First-principles data

With rigid-ion Morse (force field), we obtain for FeAlO3 in R32 (at 6 GPa) a lowest Γ-point phonon frequency excluding acoustic modes (imaginary reported as negative) of 235.7 cm-1.
With r2SCAN meta-GGA, we obtain for gadolinium(III) oxide (Gd2O3) in P-3m1, no. 164 (in the La2O3 lattice) a lowest Γ-point phonon frequency excluding acoustic modes (imaginary reported as negative) of 35.93 cm-1.
Calculations on Mg3ZnO4 (magnesium zinc oxide) in Pm-3m, no. 221 with GW (G0W0 from PBEsol) yield a calculated minimum direct energy gap of 5.539 eV.
Calculations on ZrGe2SiO8 in C2/m, no. 12 with GGA-PBE (remark: doubtful: it includes the strain energy of another functional's geometry) yield a ΔEf of -2.21 eV/atom.
When Sn3N4 (γ, spinel, Fd-3m) at ambient pressure is measured, the band gap is 1.6 eV (direct, approximate). With HSE06@PBE, we obtain for gamma-tin(IV) nitride (pressurized to 3 GPa) a calculated energy band gap of 1.70 eV.
With MACE-MPA-0 (machine-learned potential), we obtain for intermetallic Ag5CuSn2 in Pmm2, no. 25 a lowest Γ-point phonon frequency excluding acoustic modes (imaginary reported as negative) of 46.28 cm-1.
With MS2, we obtain for intermetallic In3Au in Fm-3m, no. 225 (remark: doubtful) a Fermi velocity averaged over the Fermi surface of 11.30 10⁵ m/s.
In experiments on Li (phase not stated), the band gap is 0 eV (a metal, no gap). Calculations on Li in Fm-3m with revPBE yield a calculated energy band gap of 0.00 eV.
Calculations on VSiC2 in P63mc with PET-OMAD-S (machine-learned potential) (remark: without LO-TO splitting) yield a highest Γ-point phonon frequency of 758 cm-1.
Calculations on SnSiO4 in I-4, no. 82 with WC yield a calculated energy band gap of 3.35 eV.
Calculations on manganese nickel nitride (Mn3NiN) in Pm-3m, no. 221 with RPBE yield a density of electronic states g(E) within roughly 0.2 eV on either side of the Fermi level of 0.728 states/eV per atom, a spin polarization near the Fermi level of 23.74 % and a largest local magnetic moment (spin contribution) of 2.933 μ_B.
Calculations on intermetallic La2RhIn8 in P4/mmm, no. 123 with AM05 yield a density of electronic states g(E) within roughly 0.4 eV on either side of the Fermi level of 0.433 states/eV per atom.